We ran HSE on Al replacing Ga near the interface of an amorphous Al2O3 layer on amorphous InGaZnO4 (layer: amorphous InGaZnO4, distance from interface 1: 4.0 Å, bonded atoms: 4 O) (remark: one site in one model; shallow levels aren't counted) and found that its lowest-formation-energy charge state across the whole amorphous InGaZnO4 band gap is 0.00 e.